We ran optB88-vdW on Hf2 Te8 Ti1 Zr1 in P2/m and found that its mixing energy relative to Hf$_3$TiTe$_8$ and Zr$_3$TiTe$_8$ in the P2/m structure is -0.461 meV/atom.